Calculated properties

As4Te3 (space group R-3m), at 1.5 GPa by OFR2 => density of states within about 0.2 eV of the Fermi energy 0.104 states/eV per atom